vdW-DF-cx gives orthorhombic MoSi₄Ti₂V (space group Pmm2, No. 25) a ΔEf of -0.43 eV/atom.

DFT-PBE predicts that HfZrN2 (space group Pmma) has a volume per atom of 12.0 Å³ per atom.

DFT-PBEsol predicts that monoclinic Ni₃PdRu₄Si₄ (space group Pm, No. 6) ([010] axis strained uniaxially by -0.5%) has a volume per atom of 12.2 Å³ per atom.

PET-MAD-S 1.6 (machine-learned potential) gives GaAl4P5 (space group I-4m2) (+1% biaxial strain in the (001) plane, other dimensions held) an energy relative to the unstrained structure of 2.252 meV/atom and a mean in-plane normal stress in the tension-positive convention of 1.729 GPa.

MACE-MPA-0+D3(BJ) (machine-learned potential) gives rhombohedral GaInS₂ (space group R3m, No. 160) (remark: without LO-TO splitting) a highest phonon wavenumber at q = 0 (without LO–TO splitting) of 322 cm^-1.

GLLB-SC gives Al₂O₄Zn spinel (space group Fd3̄m, No. 227) (+3% isotropic strain within the (001) plane) (remark: doubtful) a hole conductivity effective mass (directional harmonic mean) of 1.146 m₀.

PBE+U predicts that cubic Al₂Gd₃Ni₆ (space group Im3̄m, No. 229) has a largest atomic spin magnetic moment of 6.970 Bohr magnetons.

DFT (r2SCAN) gives monoclinic C₄Cr₃NbTa₄ (space group Pm, No. 6) (+3.6% [001]/[010] shear strain) a mean nearest-neighbour (NN) spacing of 2.055 Å, a min. Cr–1NN distance of 1.990 Å and a distance from Cr to its farthest first-shell neighbor of 2.057 Å.